Computed values

## La8Ge5Te in I-4, lead-on-germanium substitution (site 1 of 2), 1/10 substitution
AM05 results
remark: doubtful: it includes the strain energy of another functional's geometry
substitution energy E_sub: 0.7 eV

## La6Ir2CoAu in R3, platinum-on-iridium substitution (next to 1 Co and 6 La), 1/6 substitution
SevenNet-l3i5 (machine-learned potential) results
substitution energy E_sub: -0.8 eV

## Rh7Ga in Fm-3m, aluminum-on-gallium substitution, 1/4 substitution
r²SCAN+D3(BJ)-ATM results
substitution energy E_sub: -0.8 eV

## gadolinium vanadate in I4_1/amd, arsenic-on-oxygen substitution, 1/24 substitution
HSE06 results
remark: doubtful: it includes the strain energy of another functional's geometry
substitution energy E_sub: 7.2 eV

## alpha-cristobalite silicon dioxide, selenium-on-silicon substitution, 1/8 substitution
PET-OMat-S+D3(BJ) (machine-learned potential) results
substitution energy E_sub: 7.8 eV

## GaAlBN3 in P21, Ge substituting for B, 1 in 6
MS0 results
remark: doubtful: it includes the strain energy of another functional's geometry
substitution energy E_sub: 4.7 eV

## CsAgCl3 in I4/mmm, rubidium-on-cesium substitution, 1/6 substitution
vdW-DF2 results
substitution energy E_sub: 0.2 eV

## CaY3Al8 in R3m, Ga substituting for Al (site 3 of 4), 1 in 32
HSE06 results
substitution energy E_sub: -0.2 eV